First-principles data

| formula | symmetry | system | theory | remark | result |
|---|---|---|---|---|---|
| reactant-side complex along the gas-phase abstraction path from Nb(CH3O)5 + NH2 to Nb(CH3O)4(HCHO) + NH3 | - | S = 1/2 | ωB97X-D3(BJ) | - | entropy at 298 K and 1 bar relative to the separated reactants -146.6 J/(mol K); Nb-N distance (additional bond between the two reactants) 2.29 Å; Nb-N Mayer bond order (additional bond between the two reactants) 0.41; O-N distance (additional bond between the two reactants) 2.34 Å; O-N Mayer bond order (additional bond between the two reactants) 0.19; total Hirshfeld charge on the first reactant's atoms -0.08 e |
| wurtzite beryllium monoxide | - | scandium substituting for beryllium (Sc_Be), μ_i = μ_i(pure element) for every species | r2SCAN with HSE06 band edges | not converged with the cell's size; not checked against measurements | formation energy with Fermi level in mid gap 2.02 eV; most stable charge with Fermi level in mid gap 1 e |
| aqueous reaction H2O + C6H16OSi4 (SMILES O[Si]12C[SiH]3C[SiH](C[SiH](C3)C1)C2) → C6H18O2Si4 (SMILES C[SiH]1C[SiH]2C[SiH](C1)C[Si](O)(O)C2) | - | 1 M in pure H2O, no dissociation, no explicit solvent waters | PBE0-D3(BJ)/SMD//B3LYP-D4 | checked against only a few measurements | Gibbs energy of reaction at 25 °C -53.9 kJ/mol |
| F⁻ binding step [CeF4(H2O)3]⁻ + F⁻ ⇌ [CeF5]²⁻ + 3 H2O in water | - | - | r2SCAN-D4/SMD//B3LYP-D4 with no outer waters | the same calculation in ωB97M-V/SMD missed its lab check; the method's mean absolute error on like measurements is 10.1 log units; Ce's f orbital was held fixed, which can move it by several kJ/mol | log10 of the binding constant at 25 °C 11.4 |
| alpha-quartz silicon(IV) oxide | P3_221 | defect pair of a native oxygen interstitial and zirconium substituting for silicon (O_i–Zr_Si), N↑ − N↓ equivalent to 2 μB at q = +2 and 1 μB at q = +1 | DD-r2SCAN | it has rearranged away from the named sites; one vibration describes it poorly; such barriers missed their lab check, and real ones can be far lower | classical capture barrier from the configuration-coordinate curves (hole capture at charge +1) 0.01 eV; Marcus capture barrier (hole capture at charge +1) 0.00 eV |
| amorphous oxide with a metal composition of In:Ga:Zn = 10:1:1 | - | O atom (bonded to 3 In and 1 Zn; 3.64 Å from the defect) at an O vacancy (charge +2; the missing O was bonded to 3 In; nearest metals In at 1.8 Å, In at 2.4 Å, In at 2.5 Å, In at 3.2 Å and In at 3.3 Å) | r2SCAN | not checked against measurements; a learned potential made the glass; without the cell's charged background, about 0.2 eV higher per unit of positive charge; with the core hole its sign may differ | initial-state O 1s binding-energy shift (relative to its element's mean in the defect-free film) 0.07 eV; initial-state O 1s binding-energy shift (relative to the same atom without the defect) -0.39 eV |
| amorphous oxide with a metal composition of In:Ga:Zn = 4:1:1 | - | Ga atom (neighbours O at 1.83, 1.89 and 1.91 Å; H at 1.60 Å; nearest metal Zn at 2.84 Å; 1.6 Å from the defect) at interstitial H (charge -1; as H on metal; nearest metals Ga at 1.6 Å, Zn at 1.8 Å, In at 2.5 Å, Zn at 2.7 Å and Ga at 3.1 Å) | HSE06 ΔSCF on r2SCAN geometries | not checked against measurements; a learned potential made the glass; usually not the lowest form at this charge; includes a lasting rearrangement of the glass; without the cell's charged background, about 0.2 eV higher per unit of positive charge | core-level Ga 2p binding-energy shift (relative to its element's mean in the defect-free film) -0.03 eV |
| adsorbed BH2 on Mo(321) with preadsorbed Br at 6.3 atoms/nm² | - | A = 1.11 nm² | RPBE//rev-vdW-DF2 | the same calculation in rev-vdW-DF2 missed its lab check on clean surfaces | formation energy (against BH3(g) and H2(g)) -1.73 eV; change in adsorption energy from the clean surface (positive if weaker) 0.57 eV |
| (001)-(2×1) surface of Ge, clean away from the reaction site | - | reaction SiH3* → SiH2* + H* (decomposition of an adsorbed fragment; the group's H moves to a surface Ge atom that is three or more bonds from its site, and its Si atom bonds to a surface Ge atom that is two bonds from its site) at the two atoms of one dimer (Ge-SiH3 and Sn-H), surface supercell of 2.56 nm² | transition-state theory on r2SCAN+rVV10 | this method missed its lab check on barriers; a bare dimer is flat rather than buckled in some state; a spin crossing wasn't calculated; a structure isn't fully relaxed | log10 of the rate constant of crossing the barrier in s⁻¹ (300 °C) 2.9; log10 of the rate constant of crossing the barrier in s⁻¹ (400 °C) 4.3; log10 of the rate constant of crossing the barrier in s⁻¹ (500 °C) 5.4 |
| (001)-(2×1) surface of Si, clean away from the reaction site | - | reaction Ga(C2H5)2* → GaC2H5* + H* + C2H4(g) (β-hydride elimination; the group's β H atom goes to a surface Si atom that is three or more bonds from its site) at the two atoms of one dimer (Si-Ga(C2H5)2 and Si-H), surface supercell of 2.36 nm² | RPBE//r2SCAN+rVV10 | not checked against measurements; the surface rearranged as it relaxed | activation barrier (largest rise from a minimum to a saddle) 0.42 eV |
| Re(0001) whose terrace holds 5.7 Cl atoms per nm² | - | etch step *ReO3 + *Cl → ReO3Cl(g) (the Re is an adatom, and takes Cl from the terrace), cell area 1.05 nm² | rev-vdW-DF2//r2SCAN+rVV10 | not checked against measurements; its electronic state is in doubt | reaction energy (to the adsorbed products, before desorption) 0.89 eV; desorption energy of the gaseous product 2.56 eV |
| transition state of the gas-phase reaction Hf(MeCp)2(CH3)2 + SiF(OH)(OSiH3)2 → Hf(OSiF(OSiH3)2)(MeCp)(CH3)2 + MeCpH | - | singlet path; second reactant: a molecular model of a silanol beside a fluoride; surface modeled: silica; MeCpH: 1-methylcyclopentadiene | ωB97X-D3(BJ) | - | Hf-C distance (breaking bond) 2.59 Å; Hf-C Mayer bond order (breaking bond) 0.74; H-O distance (breaking bond) 1.22 Å; H-O Mayer bond order (breaking bond) 0.37; Hf-O distance (forming bond) 2.16 Å; Hf-O Mayer bond order (forming bond) 0.47 |
| single N atom on suspended graphene containing a double vacancy | - | at the landing position | r2SCAN+rVV10 | bonds of the sheet break open; the spin state depends on the k-mesh | net spin moment 1 μB |
| solid Sn(tBu)2(OAc)2 | - | molecular crystal, space group P21/c, 4 formula units per primitive cell | rev-vdW-DF2 | - | lowest optical phonon wavenumber at Γ 21 cm-1 |
| non-crystalline Al2O3 layer over a non-crystalline In3GaZn2O8 underlayer | - | O atom (bonded to 1 Ga at 1.85 Å, 1 Zn at 1.89 Å and 1 In at 2.19 Å; 3.6 Å from the defect's centre; 1.7 Å into the amorphous In3GaZn2O8 from the interface) at an In vacancy with added H (charge -2; 2.3 Å into the amorphous In3GaZn2O8 from the interface) in a stack | PBEsol ΔSCF on HSE06 geometries | atoms' shifts narrowly missed their lab check; one small model of the interface; includes a wider rearrangement of the stack; atoms move off their sites | core-level O 1s binding-energy shift (relative to the same atom without the defect) -0.11 eV; initial-state part of the O 1s shift (relative to the same atom without the defect) -0.03 eV; final-state (screening) part of the O 1s shift (relative to the same atom without the defect) -0.08 eV |
| ZnInGaO4 | R3m | Sb on Ga's site, ordered model, charge +2, no free-carrier scattering, 1e20 defects/cm³, 300 K, relaxation-time approximation | r2SCAN + T-matrix and Boltzmann transport | this method missed its lab check on dopants that give free carriers; the defect's scattering is probably a little low; the real, disordered material conducts heat much less well | phonon mean free path (below which 50% of the heat is carried) 200 nm |
| ScI3* → ScI2* + I* on Al/Sc-terminated Al3Sc(111) with 3.4 preadsorbed CH3CH(CH2)CH3 per nm² | - | A = 1.16 nm² | r2SCAN+rVV10//rev-vdW-DF2 | the same calculation in rev-vdW-DF2 missed its lab check on clean surfaces' barriers; the barrier may be too high, as the path starts above the reactants' lowest state; the saddle has no imaginary mode on a rigid slab; the layer rearranges into a higher form than its reference, and a lower one may exist | energy of the transition state less that on the clean surface, both relative to the gas 2.07 eV |
| atomic Si adsorbed on Si-terminated MnP-type RhSi(011) (axes b < a < c) precovered with 13.9 F per nm² | - | A = 1.58 nm² | rev-vdW-DF2 | this method missed its lab check on clean surfaces; the surface itself rearranges; the layer rearranges into a lower form than its reference; the layer has a lower arrangement that the search missed; the search may have missed a lower arrangement of the layer; may include a further rebuilding of the surface; the layer is metastable | formation energy (against SiH4(g) and H2(g)) -0.41 eV; change in adsorption energy from the clean surface (positive if weaker) 0.16 eV |
| a-Si2N2O | - | reaction Si-N + HCl → Si-Cl + H-N of one molecule with one Si-N bond, at one 1.72 Å bond picked for a low transition state, with the attacked Si bonded to 1 O and 3 N, and the leaving N to 3 Si at angles of 87° and 122° to the bond, in the product | r2SCAN+rVV10 | a learned potential made the glass; the attacked bond doesn't fully break | Bader charge of the attacked Si 3.09 e; Bader charge of the leaving N -2.00 e; Bader charge of the molecule's Cl -0.75 e; Bader charge of the transferred H 0.44 e |
| Al7ScN8 | Cm | bismuth substituting for scandium (Bi_Sc), ordered alloy, elemental reference states for all atomic chemical potentials | HSE06 | a hybrid suits this metal reservoir poorly; not checked against measurements | formation energy with Fermi level at valence band top (charge -2) 17.80 eV |
| Ga-Zn-O in the amorphous phase (Ga:Zn at. ratio 5:1) | - | O atom (bonded to 3 Ga; 3.24 Å from the defect) at interstitial H (charge -1; as a hydroxyl; nearest metals Ga at 2.4 Å, Ga at 2.5 Å, Ga at 2.5 Å, Ga at 2.7 Å and Ga at 2.9 Å) | r2SCAN | such values missed their lab check; a learned potential made the glass; metals trap two of the electrons; includes a lasting rearrangement of the glass | quadrupole coupling C_Q of ¹⁷O 4.05 MHz; field-gradient asymmetry η 0.42 |
| solution-phase equilibrium [Ru(C2H3O2)(H2O)5]⁺ ⇄ [Ru(C2H3O2)(OH)(H2O)4] + H⁺ (solvent: water) | - | ligand, in any protonation state: acetate | DLPNO-CCSD(T)/CBS//B3LYP-D4 plus ωB97M-V/SMD solvation with no outer waters and a literature proton hydration energy | the same calculation in ωB97M-V/SMD missed its lab check; the method's mean absolute error on like measurements is 4.4 log units | pKa at 25 °C 12.3 |
| Hf0.5Zr0.5O2 in the tetragonal P42/nmc structure with Ho replacing 18.8% of the cations, charge-balanced by vacancies on 4.69% of the O sites | - | fully relaxed Hf13Zr13Ho6O61 supercell, one special quasi-random structure | r2SCAN+rVV10 | the tetragonal cell is distorted, and is tetragonal only on average; nearer to cubic than to tetragonal | effective coordination number of Ho 7.3; mean bond length of Ho 2.323 Å; effective coordination number of Hf 6.8; mean bond length of Hf 2.136 Å; effective coordination number of Zr 6.8; mean bond length of Zr 2.157 Å |
| amorphous oxide with a metal composition of In:Ga:Zn = 3:1:1 | - | O atom (bonded to 1 In, 1 Ga and 1 Zn; 3.22 Å from the defect) at an O vacancy holding one H (charge -1; as H on metal; the missing O was bonded to 4 In; nearest metals In at 2.1 Å, In at 2.1 Å, In at 2.5 Å, In at 2.6 Å and In at 2.8 Å) | r2SCAN | not checked against measurements; a learned potential made the glass; it may ionize in a larger cell; metals trap two of the electrons, and in HSE06 such forms are almost never as stable as charge +1; without the cell's charged background, about 0.2 eV higher per unit of positive charge; with the core hole its sign may differ | initial-state O 1s binding-energy shift (relative to its element's mean in the defect-free film) 0.08 eV; initial-state O 1s binding-energy shift (relative to the same atom without the defect) -0.09 eV |
| (001)-oriented m-ZrO2 (P21/c) between two iridium (110) electrodes shorted to each other | - | 8 cation planes thick, clamped to the polar phase's lattice, twofold axis a along the polar phase's long axis, fcc Ir strained to fit the film, abrupt single-domain model, at the wider of its two interfaces | r2SCAN+rVV10 | not checked against measurements | distance from the film's outermost cations to the electrode's first plane 2.65 Å; buckling of the electrode's first plane 0.12 Å; Bader charge of the nearer half of the electrode -0.09 e/nm²; mean Bader charge of the film's outermost O -1.19 e; greatest height of the film's O beyond its outermost cations 1.01 Å |
| cleavage of the Si-N bond in Si(NH2)3-NH2 (a Si3N4 model cluster) by aqueous F⁻ | - | 6 extra explicit H2O, [etchant] = 1 M, associative pathway | LC-ωPBE-D3(BJ)/SMD//B3LYP-D4 | this method missed its lab check; the change with temperature is unreliable; ωB97M-V's Si-N barriers are far below those from measured etch rates | log10 of the Eyring rate per bond in s⁻¹ (80 °C, 1 mol/L of etchant) 4.8 |
| a free-standing (001) film of 6 cation layers cut from tetragonal (P42/nmc) HfO2 | - | indexed on a 3.6 × 3.6 × 5.2 Å cell, with 1 HCl taken up on each face per 25 Å² cell | HSE06 on r2SCAN+rVV10 geometries | not checked against measurements; the film left that phase as it relaxed, and what it became depends on the search; sensitive to the arrangement of H; the k-mesh can miss a band edge | ionisation energy (mean of both faces) 8.43 eV; electron affinity (mean of both faces) 3.25 eV |
| shorted parallel-plate capacitor made of (0001)-oriented WZ Al0.86B0.14N and (111)-oriented, tantalum-terminated TaN electrodes | - | 8 cation planes thick, ordered alloy with zigzag chains of the rarer cation, rock-salt TaN strained to fit the film, single domain, at the interface that the polarization points away from | r2SCAN+rVV10 | not checked against measurements; an interface reacted | areal density of contacts from the film's N to the electrode's Ta 21.5 per nm²; shortest length of contacts from the film's N to the electrode's Ta 2.11 Å; mean length of contacts from the film's N to the electrode's Ta 2.37 Å; areal density of contacts from the film's Al to the electrode's Ta 25.1 per nm²; shortest length of contacts from the film's Al to the electrode's Ta 2.69 Å; mean length of contacts from the film's Al to the electrode's Ta 3.02 Å |
| layered hexagonal (held flat) ZnO with Se on 2.08% of the anion sites | - | stress-free, Zn48O47Se cell | r2SCAN | not checked against measurements | energy relative to the wurtzite phase 129.5 meV per formula unit |
| Ti2CN | I4_1/amd | vacancy-mediated magnesium diffusion, alloy with ordered site occupancy, diffusing atom at a Ti lattice site, forming a pair with a missing Ti atom | PBEsol on r2SCAN geometries | not checked against measurements | solute-vacancy binding energy (positive if they attract) -0.06 eV |
| chlorine incorporated in place of oxygen in an amorphous In-Zn-O network (In-to-Zn ratio of 1 to 3) | - | site: O, original neighbors: In 2.08 Å, In 2.11 Å, Zn 2.15 Å, In 2.35 Å, Fermi level: CBM, reference states: ½Cl2 and ½O2 | r2SCAN | a learned potential made the glass; not checked against measurements; one site in one model; includes a lasting rearrangement of the glass | formation energy (charge +1) 0.87 eV |
| hydroxylated anatase TiO2(001), with 4.7 terminal OH per nm² | - | surface O atom (bonded to Ti, and to Ti of the adsorbate; 0.3 Å above the adsorbate-free surface's top heavy atom) beside the adsorbed product of the step O-Ti(OtBu)3* + H2O → O-Ti(OH)(OtBu)2* + tBuOH (earlier: Ti(OtBu)4 binds at O-H and loses OtBu as tBuOH), coverage 0.78 per nm² | r2SCAN+rVV10 | the real surface's full reconstruction is left out; the product may have lower forms | bond length O-Ti 1.79 Å; bond length O-Ti (to the adsorbate) 1.84 Å |